alpha-Si3N4 (space group P31c), interstitial arsenic atom
functional: r2SCAN with HSE06 band edges
remark: a lower state may be missing; such peaks were too low in GaN
vertical emission energy for radiative electron capture by the +1 state: 2.00 eV

oxygen vacancy near the a-Al2O3/a-InGa3Zn2O8 interface, 1.3 Å into the amorphous Al2O3 from interface 2, total charge +2, reaction: H in the O vacancy + H on a nearby anion → the vacancy + H2
functional: HISS + transition-state theory with a kT/h prefactor
remark: one path at one site in one model; not checked against measurements
log10 of the backward rate constant in s⁻¹, including ZPE correction, at 125 °C: 6.6
log10 of the backward rate constant in s⁻¹, including ZPE correction, at 400 °C: 9.4

reaction C2H6* → 2 CH3* on Si-terminated C49-TiSi2(021) (axes a < c < b)
functional: optB88-vdW//rev-vdW-DF2
remark: not checked against measurements
reaction energy with each species adsorbed separately: -0.92 eV

the gas-phase dissociative ionization e⁻ + SeMeCl → SeCl + CH3⁺ + 2 e⁻
functional: ωB97M-V//ωB97X-D3(BJ)
remark: not checked against measurements
reaction threshold energy from thermochemistry at 0 K: 12.32 eV

fluorosilicate glass (SiOF) with 7% F (modelled as Si36F8O68), one HF molecule, at one cell's lowest site, centred 2.65 Å from the nearest atom of the undisturbed glass, closest contact H to O 1.71 Å
functional: r2SCAN on r2SCAN+rVV10 geometries
remark: not checked against measurements; the glass is a bond-switching model
insertion energy (from the gas phase, negative when bound): -0.37 eV

Zn (space group P6_3/mmc), cubic stacking band of 4 layers on (0001), for the pair of bounding faces
functional: PBEsol on r2SCAN geometries
remark: not checked against measurements
planar fault energy: 246 mJ/m²

rutile TiO2 with 2 Sc_Ti and 1 V_O per 8-f.u. cell, lowest-energy ordering sampled, (110) thin film, biaxial misfit strain of -2%, Imm2 structure, undistorted rutile axes labeled so that a ≤ b, clamped single domain at 0 K
functional: DFT (LDA)
remark: the same calculation in r2SCAN+rVV10 missed its lab check; for one orientation of the dopants; undoped rutile TiO2 comes out much too soft
lowest eigenvalue of ε(0): 17.8
median eigenvalue of the static permittivity tensor εs: 31.4
highest principal value of the static permittivity tensor: 33.4

CH3CHNCH3 on (010)-oriented ScSi with a mixed Sc/Si terminating layer (crystal axes chosen so that c < a < b)
functional: RPBE//rev-vdW-DF2
remark: the same calculation in rev-vdW-DF2 missed its lab check on binding energies; the program warned about an electronic state
free energy of adsorption with harmonic vibrational contributions at 200 °C and 10 Pa: 0.58 eV
free energy of adsorption with harmonic vibrational contributions at 300 °C and 10 Pa: 0.85 eV
free energy of adsorption with harmonic vibrational contributions at 400 °C and 10 Pa: 1.11 eV